We ran transition-state theory on optB88-vdW//r2SCAN+rVV10 on HfCl4 adsorbed on a full inhibitor layer of butylphosphonic acid (bound by BuPO3H2 + OH* → PC4H10O3* + H2O; 3.3 per nm²) on amorphous HfO2 with 6.7 OH per nm² (1.19 nm² cell, gas at 10 Pa) (remark: not checked against measurements; it binds more strongly between the inhibitors; one patch of a glass that a learned potential made; rates may be too high at low temperature; with estimated vibrations) and found that its log10 of the equilibrium fractional coverage by the intact molecule, ignoring reactions (250 °C) is -1.9.
We ran transition-state theory on rev-vdW-DF2//r2SCAN+rVV10 on HfCl4 adsorbed on a full inhibitor layer of hexanethiol (bound by HexSH → C6H13S* + ½ H2; 6.1 per nm²), less one molecule per cell, on clean W(110) (cell footprint 1.48 nm², gas pressure set to 10 Pa) (remark: not checked against measurements; the reference layer relaxed to a lower form; with estimated vibrations) and found that its log10 of the equilibrium fractional coverage by the intact molecule, ignoring reactions (250 °C) is -9.2.